DFT results

Crystal; Symmetry; Method; Interband ε_2 at 0.5 eV; Interband ε_2 at 0.75 eV; Interband ε_2 at 1 eV; Interband ε_2 at 1.25 eV; Interband ε_2 at 1.5 eV; Interband ε_2 at 2 eV
PtBi3; P21/m; r²SCAN+rVV10; 65; 52; 43; 39; 34; 23
orthorhombic BaMg4Si2; Cmmm; r²SCAN; 15; 21; 17; 17; 21; 29